At the r2SCAN on PBEsol geometries level, a random distribution of interstitial fluorine in intermetallic Al3Sc (space group Pm-3m) (5.8 defects per 100 lattice sites) (remark: the interstitials may not be on their most stable site) shows a g(EF), electronic density of states per atom at the Fermi level of 0.32 states/(eV atom).
At the PBEsol on HSE06 geometries level, As on Ge's site next to Si on Ge's site in rutile GeO2 (space group P42/mnm) (charge 0, spin 1/2, about C2v symmetry, nucleus: As with 6 O at 1.94 to 1.95 Å, part of the defect and with the most spin) (remark: this charge is never the stable one; the isotropic part lacks core polarization; in a test radical the isotropic part was over 25% off the all-electron value) shows an A_iso(⁷⁵As) of 6327 MHz and a ⁷⁵As anisotropic HFCC (A∥ − A_iso)/2 of -1.89 MHz.
According to harmonic transition-state theory on RPBE//rev-vdW-DF2, (CH3)3CNH2* → CH3C(CH2)(CH3)NH2* + H* on Ru(0001) precovered with 2.0 CH2CHCHCH2/nm² (periodic surface cell of 1.02 square nanometres) (remark: any barrier to entering the layer is left out; may be too fast, as any rise to the separated fragments isn't counted) has a log10 of the reactive sticking coefficient at 300 °C, neglecting site blocking by the layer of -15.5.
According to HSE06, a F substitutional on Sb in ordered AlSb0.125As0.875 (space group F-43m) (ordered alloy, chemical potentials referenced to the elemental phases) (remark: not checked against measurements) has a ΔHf (EF = E_VBM + Eg/2) of -2.04 eV, a defect charge state q (EF at midgap) of 0.00 e, a formation energy at the VBM for charge state +2 of -3.30 eV and a formation energy at the VBM for charge state 0 of -2.04 eV.
At the r2SCAN+rVV10 level, the reaction Si-H* + Mn(EtCp)2 → Si-Mn(EtCp)* + EtCpH (ligand exchange on a hydrogen-ended surface) on 2×1-reconstructed Si(100) with each dimer atom terminated by one H (1.18 nm² simulation cell) (remark: its electronic state is in doubt; the saddle covers only a later part of the step) shows a R(H-C) in the transition-state geometry, new bond of 1.39 Å, a R(Mn-Si) in the transition-state geometry, new bond of 2.40 Å, a R(Si-H) in the transition-state geometry, bond broken of 2.77 Å, a TS bond length r(Mn–C), shortest of 5 bonds broken in the reaction of 2.05 Å, a TS bond length r(Mn–C), longest of 5 bonds broken in the reaction of 2.47 Å and a lower bound on the imaginary mode frequency at the first-order saddle point of 529 cm^-1.
According to HSE06 on r2SCAN geometries, an O atom (bonded to 3 In at 2.10 to 2.23 Å) in amorphous mixed oxide of indium, gallium and zinc in the atomic proportions 2:1:3 (quenched, defect-free, sample ID 3) (remark: such values missed their lab check; a learned potential made the glass) has a ¹⁷O quadrupole coupling constant (C_Q) of 2.50 MHz.
According to transition-state theory with Eckart tunneling on ωB97M-V//ωB97X-D3(BJ), the gas-phase reaction Hf(CH3O)(MeCp)2(CH3) + cyclo[CH2SiH2CH2SiH2] → Hf(CH2SiH2CH2SiH2(cyclo[CHCHCHCHC(CH3)]))(CH3O)(MeCp)(CH3) (second reactant: a molecular model of a carbosilane ring of two Si; surface modeled: a low-k organosilicate) (remark: not checked against measurements; another of the model's groups binds in the highest saddle, which may lie too low) has a decadic logarithm of the reaction rate constant in cm³ per molecule per second at 100 °C in the high-pressure limit of -44.9, a decadic logarithm of the reaction rate constant in cm³ per molecule per second at 200 °C in the high-pressure limit of -38.8, a decadic logarithm of the reaction rate constant in cm³ per molecule per second at 300 °C in the high-pressure limit of -34.8 and a decadic logarithm of the reaction rate constant in cm³ per molecule per second at 400 °C in the high-pressure limit of -32.0.
At the GGA-PBEsol level, In segregant at the Ti-terminated Rh(111)/TiN(111) coincidence interface (1 solute per 1.00 nm², 16:13 surface unit cell match, twist angle 13.9°, TiN strain -0.4% and -0.4%) (remark: not checked against measurements; an idealized interface, with no sites tried inside the TiN) shows a solute segregation energy to the lowest-energy site from a substitutional site in bulk Rh (negative if bound) of -0.26 eV.
According to LDA on PBEsol geometries, a random distribution of Pd on the Ir sublattice of Ir (space group Fm-3m) (12.0 defects per 100 lattice sites) has a g(EF), electronic density of states per atom at the Fermi level of 0.99 states/(eV atom).
At the GGA-PBEsol level, the band of the S-H stretch of SH bonded to Ge (one mode per cell) at the reacting site before the step S-H* + SiMe3(NMe2) → S-SiMe3* + HNMe2 on (2×1)-reconstructed Ge(100) surface with each dimer capped by one SH and one H and all SH on the same side of the row (slab model with a cell area of 1.3 nm²) (remark: not checked against measurements) shows an IR intensity per cell from the dynamic dipole normal to the surface of 0.0 km/mol.
At the r²SCAN level, a Ga atom (bonded to 5 O; 2.32 Å from the defect) at an O vacancy (charge +2; the missing O was bonded to 4 Ga; nearest metals Ga at 2.2 Å, Ga at 2.3 Å, Ga at 3.1 Å, Ga at 3.1 Å and Ga at 3.1 Å) in amorphous In-Ga-O with In:Ga = 1:5 (remark: not checked against measurements; a learned potential made the glass; includes a lasting rearrangement of the glass; without the cell's charged background, about 0.2 eV higher per unit of positive charge; with the core hole its sign may differ) shows a Ga 1s XPS binding energy shift (initial-state approximation) referenced to the mean of all Ga sites in the defect-free film of 0.22 eV and an initial-state chemical shift of the Ga 1s XPS binding energy from the same atom's defect-free value of 0.17 eV.
According to RPBE ΔSCF on r2SCAN+rVV10 geometries, an N atom (bonded to 3 Si, and to Co of the surface) of intact adsorbed trisilylamine on pristine Co(0001) (at a coverage of 1.19/nm²) (remark: its lab check passed, but had no case like this; at best metastable, as a reacted form is lower) has a binding energy of the N 1s photoemission line (zero at the Fermi level, calibrated using one measured line) of 397.31 eV.
At the LAK with a full core hole on r2SCAN geometries level, an O atom (neighbours In at 2.03 Å (which has 5 O), In at 2.07 Å (6 O), In at 2.17 Å (6 O)) in a-In2O3 (melt-quench model no. 7, without defects, 1 eV smearing, energy calibration from the experimental ZnO peak position) (remark: such values missed their lab check; a learned potential made the glass) shows an O K-edge XANES onset energy at σ = 0.25 Mb of 531.13 eV, an O K-edge absorption centroid position in the 528–548 eV window of 538.27 eV, a position of the 1st of 3 absorption peaks at the O K edge of 533.3 eV, an O K-edge absorption peak energy (2nd of 3 peaks) of 538.5 eV and an O K-edge absorption peak energy (3rd of 3 peaks) of 542.0 eV.
According to r²SCAN, a Zn atom (bonded to 4 O; to 5 O without the defect; 2.40 Å from the defect) at an O vacancy (charge +2; the missing O was bonded to 1 In and 3 Zn; nearest metals Zn at 1.9 Å, Zn at 2.4 Å, Zn at 2.4 Å, In at 2.6 Å and Zn at 3.1 Å) in amorphous mixed oxide of indium, gallium and zinc in the atomic proportions 2:1:2 (remark: such values missed their lab check; a learned potential made the glass) has a ⁶⁷Zn quadrupolar coupling constant C_Q of -18.6 MHz and an electric-field-gradient (EFG) asymmetry η of 0.83.
According to r2SCAN on PBEsol geometries, a random distribution of Ge on the W sublattice of W (space group Im-3m) (6.0 defects per 100 lattice sites) has an estimated relative weight of W states in the Fermi-level PDOS of 98 % and an estimated relative weight of Ge states in the Fermi-level PDOS of 2 %.
At the ωB97M-V/SMD//B3LYP-D4 level, H3PO4-mediated hydrolytic Ge–Ge scission of GeH(OH)2-GeH3, a cluster model for germanium, in water (1 M etchant, +3 explicit H2O, direct reaction, no adduct formed) (remark: this method missed its lab check; ωB97M-V's barriers for Ge and SiGe are far above those from measured etch rates) shows a Gibbs free energy of activation ΔG‡ at 25 °C for the greatest climb from the reactants or any previously reached minimum of 152.4 kJ/mol, a lg(k/s⁻¹) per bond from Eyring theory at 25 °C and c(etchant) = 1 mol/L of -13.9 and a common logarithm of the per-bond second-order rate constant k2 in L mol⁻¹ s⁻¹ (Eyring theory, 25 °C, infinite dilution) of -13.9.
At the rev-vdW-DF2 level, cyclo[CH(CH2CH3)CH2CH2CH2CH2](ads) on RuAl(110), Al/Ru-terminated (remark: this method missed its lab check on binding energies) shows a G_ads (harmonic), 10 Pa, 200 °C of 0.25 eV, a G_ads (harmonic), 10 Pa, 300 °C of 0.53 eV and a G_ads (harmonic), 10 Pa, 400 °C of 0.79 eV.
According to HISS + one-dimensional multiphonon theory with HSE06 coupling, S on O's site next to a vacancy of Ga in β-Ga2O3 (space group C2/m) (on the Ga site with 4 O neighbours at a mean 1.84 Å and the O site with 4 Ga neighbours at a mean 2.01 Å, net spin 1 μB at charge +2 and 0 μB at charge +1, in a metastable form at charge +2 and +1) (remark: it has rearranged away from the named sites; one charge is never the lowest (negative U); the same atoms are lower as another defect; the host also self-traps holes; the repulsion is overstated; such values missed their lab check badly, and real capture can be far faster) has a direct multiphonon hole capture cross-section at 300 K, charge state +1 of 4.6e-23 cm².
According to r2SCAN+rVV10, the reaction AlCl3* + TMEDA(g) → AlCl3(TMEDA)* (TMEDA = tetramethylethylenediamine) at a top Al atom (originally bonded to 3 O) on bare α-Al2O3(0001) (1.37 nm² cell) (remark: not checked against measurements; a state may be metastable) has an energy of reaction for ligand uptake of 0.21 eV.
At the r²SCAN level, interstitial H in amorphous In-Sb oxide (In:Sb = 5:1) (charge -1, with H bonded to Sb at 1.80 Å, In at 2.31 Å, In at 2.41 Å, and 2.33 Å from the nearest O) (remark: a learned potential made the glass; this method's wavenumbers just missed their lab check) shows a top harmonic frequency among the H vibrations of 1563 cm^-1 and a net Bader charge of H of -0.45 e.
At the LAK with a full core hole on r2SCAN geometries level, an O atom (neighbours Ga at 1.83 Å (which has 4 O), Ga at 1.87 Å (4 O), Ga at 1.89 Å (5 O)) in amorphous Ga-Zn-O with Ga:Zn = 5:1 (melt-quench model no. 8, without defects, 1 eV smearing, energy calibration from the experimental ZnO peak position) (remark: not checked against measurements; a learned potential made the glass) shows a X-ray absorption cross-section σ at O K-edge peak 1 of 2 of 1.41 Mb and a peak absorption cross section at the oxygen K edge (2nd peak out of 2) of 0.36 Mb.
At the r²SCAN level, layered hexagonal (held flat) ZnS with Mg on 25% of the cation sites (stress-free, one quasi-random Zn36Mg12S48 cell) (remark: not checked against measurements) shows an a-axis lattice constant of 4.028 Å and a lattice parameter c of 5.735 Å.
At the PBE0-D3(BJ)/SMD//B3LYP-D4 level, hydrolytic Si–N scission mediated by aqueous NH3 in a Si(NHSiH3)F2-NHSiH3 cluster representing silicon nitride (extra explicit waters: 3, etchant: 1 M, mechanism: associative, path: alternative to the lowest found) (remark: this method missed its lab check; ωB97M-V's Si-N barriers are far below those from measured etch rates) shows a Gibbs free energy of activation ΔG‡ at 25 °C for the greatest climb from the reactants or any previously reached minimum of 41.7 kJ/mol.
At the optB88-vdW//rev-vdW-DF2 level, Si2H6(ads) on NiSi2(111) with Si termination and a precoverage of 15.6 Si/nm² (periodic surface cell of 1.15 square nanometres) (remark: the same calculation in rev-vdW-DF2 missed its lab check on clean surfaces) shows an Ead (negative = bound) of -0.39 eV and a change in adsorption energy relative to the clean surface (positive = weaker binding) of 0.05 eV.
At the B3LYP-D4/C-PCM level, the second intermediate in the aqueous cleavage of the Si-O bond of SiF3-OSiH3 (a cluster model of SiO2) by H3PO4 (no further explicit waters, etchant at 1 mol/L, associative path; at this point: adduct) shows a Si–O distance to the leaving group of 1.897 Å.
At the r²SCAN level, a Zn atom (neighbours O at 1.83, 1.86 and 1.91 Å; nearest metal Ga at 2.94 Å; 2.4 Å from the defect) at an O vacancy (charge +2; the missing O was bonded to 4 Zn; nearest metals Zn at 2.3 Å, Zn at 2.4 Å, Zn at 2.4 Å, Zn at 3.3 Å and Zn at 3.4 Å) in a-InGaZnO4 (remark: such values missed their lab check; a learned potential made the glass) shows a ⁶⁷Zn quadrupolar coupling constant C_Q of 56.3 MHz and an electric-field-gradient (EFG) asymmetry η of 0.33.
According to ωB97M-V/SMD//B3LYP-D4, the first intermediate in the aqueous cleavage of the Si-Si bond of SiF3-SiF3 (a cluster model of silicon) by HF (3 further explicit waters, etchant at 1 mol/L, associative path; at this point: adduct) has a WBI(Si–Si_leaving) of 0.81, an IAO atomic charge at the Si centre of 1.66 e and an IAO atomic charge on the departing Si atom of 1.55 e.
According to DD-r2SCAN + one-dimensional multiphonon theory with HSE06 coupling, a S substitutional on O next to interstitial H in monoclinic HfO2 (space group P21/c) (on O bonded to 3 Hf at 2.08 Å on average, magnetization 0 μB per cell at charge +1 and 1 μB per cell at charge 0) (remark: one charge is never the lowest (negative U); from an extrapolated curve; near or past the s-wave limit, so it only shows fast capture; such values missed their lab check badly, and real capture can be far faster) has a direct NMP electron capture cross section, 300 K, charge state +1 of 1.2e-12 cm².
According to DD-PBE0 on r2SCAN geometries, interstitial W in amorphous Si2N2O (averaged over cells with only the lowest-energy site of each counted) (remark: not checked against measurements; a learned potential made the glass; the guest binds to a flaw of the glass in some cells) has a (+2/+3) thermodynamic transition level above the valence band edge of 0.88 eV, a (+1/+2) thermodynamic transition level above the valence band edge of 1.83 eV and a (0/+1) thermodynamic transition level above the valence band edge of 2.85 eV.
According to r²SCAN, wurtzite Al0.75Sc0.25N with As on 2.08% of the anion sites (stress-free, one quasi-random Al36Sc12N47As cell, lowest unconstrained path found for polarization reversal in 48 formula units) (remark: not checked against measurements) has an energy barrier for polarization reversal of 65.6 meV per formula unit.
At the HSE06 on r2SCAN geometries level, an O atom (bonded to 1 In and 3 Ga; to 3 Ga without the defect; 3.08 Å from the defect) at an O vacancy (charge 0; the missing O was bonded to 2 In and 2 Ga; nearest metals Ga at 1.6 Å, Ga at 1.7 Å, In at 2.6 Å, In at 2.8 Å and Ga at 3.4 Å) in amorphous In-Ga-O with In:Ga = 2:1 (remark: such values missed their lab check; a learned potential made the glass; includes a lasting rearrangement of the glass) shows a ¹⁷O quadrupole coupling constant (C_Q) of 2.50 MHz.
According to r2SCAN+rVV10, layered hexagonal GaN co-doped with 16.7 cat% Mg and 16.7 cat% Sn, held flat (0 GPa, Ga32Mg8Sn8N48 quasirandom supercell, single configuration) (remark: not checked against measurements) has an a-axis lattice constant of 3.410 Å and a lattice parameter c of 4.649 Å.